Simulation summary

Formula & Space group & Method & Computed Eg [eV] \\
\hline
PdAg3 & P63/mmc & GGA-PBEsol & 0.00 \\